Computed values

At the LAK level, TaNb2AlCN3 (Pmm2) (remark: doubtful: it includes the strain energy of another functional's geometry) shows an energy of mixing from Nb3AlCN3 and Ta3AlCN3 in the Pmm2 structure of 13.70 meV/atom.